| Formula | System | Theory | Remark | Infrared intensity (per cell, field normal to the surface) [km/mol] |
|---|---|---|---|---|
| amorphous SiO2 with 4.1 Si-CH3 per nm² | band of the symmetric C-H stretch of CH3 bonded to Si (6 modes per cell), cell area 1.5 nm² | r2SCAN+rVV10 | not checked against measurements; one small patch, and a learned potential made the glass | 7.3 |
| bare silicon (001) surface with a 2×1 reconstruction | band of the Si-H stretch of SiH bonded to Ge and two Si (one mode per cell) at the reacting site after the step SiH2Cl2(g) → SiHCl2* + H* (at the two atoms of one dimer (bare Si and bare Ge)), cell area 2.4 nm² | GGA-PBEsol | not checked against measurements; the product may have lower forms | 6.8 |